Calculated properties

## Sn adatom on free-standing graphene with a divacancy having 4 edge C atoms substituted by O
RPBE on r2SCAN+rVV10 geometries results
remark: not checked against measurements
barrier to cross the sheet from its landing position: 2.00 eV